Calculated properties

amorphous In-Ga-Zn oxide (In:Ga:Zn = 1:4:1), O atom (bonded to 1 In and 2 Ga; 2.72 Å from the defect) at an O vacancy holding one H (charge -1; as H on metal; the missing O was bonded to 1 In and 2 Ga; nearest metals Ga at 1.8 Å, Ga at 2.0 Å, In at 2.5 Å, Zn at 3.3 Å and Ga at 3.4 Å)
functional: LAK on r²SCAN geometries
remark: such values missed their lab check; a learned potential made the glass; it may ionize in a larger cell; metals trap two of the electrons, and in HSE06 such forms are almost never as stable as charge +1
quadrupole coupling C_Q of ¹⁷O: 4.76 MHz

amorphous indium gallium zinc oxide with an atomic ratio of In:Ga:Zn = 2:3:1, O atom (bonded to 2 In, 1 Ga and 1 Zn; 3.89 Å from the defect) at interstitial H (charge +1; as a hydroxyl; nearest metals Zn at 2.5 Å, In at 2.7 Å, Zn at 2.7 Å, In at 2.8 Å and Ga at 3.1 Å)
functional: LAK on r²SCAN geometries
remark: such values missed their lab check; a learned potential made the glass; includes a lasting rearrangement of the glass
quadrupole coupling C_Q of ¹⁷O: 3.50 MHz

amorphous ternary oxide containing gallium and zinc in a mole ratio of 5 to 1, O atom (bonded to 3 Ga at 1.82 to 1.96 Å), defect-free, quenched sample 4
functional: HSE06 on r²SCAN geometries
remark: such values missed their lab check; a learned potential made the glass
quadrupole coupling C_Q of ¹⁷O: 6.23 MHz

amorphous ternary oxide containing indium and gallium in a mole ratio of 1 to 2, O atom (bonded to 1 In and 2 Ga; 3.51 Å from the defect) at interstitial H (charge -1; as a hydroxyl; nearest metals Ga at 2.4 Å, Ga at 2.5 Å, Ga at 2.8 Å, In at 2.9 Å and In at 3.2 Å)
functional: r2SCAN meta-GGA
remark: such values missed their lab check; a learned potential made the glass; metals trap two of the electrons, and in HSE06 such forms are almost never as stable as charge +1; includes a lasting rearrangement of the glass
quadrupole coupling C_Q of ¹⁷O: 4.46 MHz
field-gradient asymmetry η: 0.25

amorphous InGaZnO4, O atom (bonded to 3 In and 1 Zn; 2.70 Å from the defect) at an O vacancy with one H 2.7 Å away (charge -1; as H on metal; the missing O was bonded to 1 In and 3 Zn; the metals nearest to the vacant site are In at 1.4 Å, Zn at 2.2 Å, Zn at 2.4 Å, Zn at 3.0 Å and In at 3.2 Å)
functional: HSE06 on r²SCAN geometries
remark: such values missed their lab check; a learned potential made the glass; metals trap two of the electrons, and in HSE06 such forms are almost never as stable as charge +1; includes a lasting rearrangement of the glass
quadrupole coupling C_Q of ¹⁷O: 2.90 MHz

amorphous indium gallium zinc oxide with an atomic ratio of In:Ga:Zn = 3:2:1, O atom (bonded to 3 In and 1 Ga; 3.97 Å from the defect) at interstitial H (charge -1; as a hydroxyl; nearest metals Ga at 2.3 Å, Zn at 2.6 Å, In at 2.7 Å, Ga at 2.7 Å and Ga at 3.0 Å)
functional: HSE06 on r²SCAN geometries
remark: such values missed their lab check; a learned potential made the glass; it may ionize in a larger cell; metals trap two of the electrons, and in HSE06 such forms are almost never as stable as charge +1
quadrupole coupling C_Q of ¹⁷O: 2.94 MHz

amorphous ternary oxide containing indium and gallium in a mole ratio of 1 to 5, O atom (bonded to 3 In and 1 Ga; to 2 In and 1 Ga without the defect; 3.22 Å from the defect) at an O vacancy (charge +2; the missing O was bonded to 1 In and 2 Ga; nearest metals In at 2.3 Å, Ga at 2.5 Å, Ga at 2.9 Å, Ga at 3.1 Å and Ga at 3.3 Å)
functional: r2SCAN meta-GGA
remark: such values missed their lab check; a learned potential made the glass; includes a lasting rearrangement of the glass
quadrupole coupling C_Q of ¹⁷O: -3.17 MHz
field-gradient asymmetry η: 0.39

amorphous ternary oxide containing indium and zinc in a mole ratio of 2 to 1, O atom (bonded to 3 In and 1 Zn; 3.57 Å from the defect) at interstitial H (charge -1; as a hydroxyl; nearest metals Zn at 2.5 Å, In at 2.6 Å, In at 2.6 Å, Zn at 2.7 Å and In at 2.9 Å)
functional: r2SCAN meta-GGA
remark: such values missed their lab check; a learned potential made the glass; it may ionize in a larger cell; metals trap two of the electrons, and in HSE06 such forms are almost never as stable as charge +1; includes a lasting rearrangement of the glass
quadrupole coupling C_Q of ¹⁷O: 1.13 MHz
field-gradient asymmetry η: 0.52